First-principles data

ScPt<sub>2</sub>Zn (I4/mmm, tetragonal), spin-orbit: if heavy
functional: the bands' velocities (r2SCAN, with PBEsol's spin-orbit correction)
plasma frequency (r2SCAN, with any SOC correction): 5.28 eV